At the r²SCAN level, CuZn$_{2}$GaSe$_{4}$ (copper zinc gallium selenide) (Pmn2$_{1}$, #31) shows a calculated VBM–CBM gap of 1.1 eV.
According to GGA-PBE, UB (Cmcm) has a volume per atom of 14 Å3/atom.
At the r²SCAN level, LiGaSiS$_{4}$ (I$\bar{4}$, #82) shows a calculated VBM–CBM gap of 3.9 eV. In the lab, LiGaSiS4 (monoclinic) shows a band gap of 4.11 eV (single crystal).
At the r²SCAN level, PbYVWO8 (I-4) shows a magnetic moment per atom of 0.0 Bohr magnetons per atom.
According to HSE, LaCuOS (P4/nmm) has a calculated minimum direct band gap of 2.87 eV. Measurements on it find an optical gap of 3.1 eV (reflectivity).
According to r²SCAN, Ti$_{2}$GeO$_{6}$ (P4$_{2}$/mnm, #136) has a mass density of 4.85 g/cm3, an energy relative to competing phases of 34 meV/atom and an atomisation energy per atom of 6.16 eV/atom.
At the r2SCAN+U level, Ra2MnCl6 (R-3) shows an E$_{form}$ of -2.4 eV/atom.
At the r²SCAN level, PbNiF$_{8}$ (lead nickel fluoride) (R$\bar{3}$, #148) shows a magnetic moment per atom of 0.0 Bohr magnetons per atom.